Calculated properties

| crystal | symmetry | system | method | remark | result |
|---|---|---|---|---|---|
| hafnium oxide (HfO2) | Pca2_1 | N_O-N_O, lowest formation energy configuration for each q | r2SCAN | the supercell may bias an open shell's anisotropy; not checked against measurements | min eig(Pij), elastic dipole tensor, q = +1, EF − E_VBM = 0 (positive for expansion) 1.5 eV; intermediate principal value of the elastic dipole tensor (positive = expansive) for charge state +1, Fermi level at the VBM 8.0 eV; P1 in the +1 charge state for EF = Ev (elastic dipole principal values ordered P1 ≥ P2 ≥ P3, positive for dilatation of the crystal) 14.4 eV |
| θ-Al2O3 | C2/m | interstitial Ta, in the lowest form on its migration path | PBEsol | a rival form or path lies close; the supercell may bias an open shell's anisotropy; not checked against measurements | min eig(Pij), elastic dipole tensor, q = +2, EF − E_VBM = 0 (positive for expansion) 20.2 eV; intermediate principal value of the elastic dipole tensor (positive = expansive) for charge state +2, Fermi level at the VBM 27.0 eV; P1 in the +2 charge state for EF = Ev (elastic dipole principal values ordered P1 ≥ P2 ≥ P3, positive for dilatation of the crystal) 33.0 eV |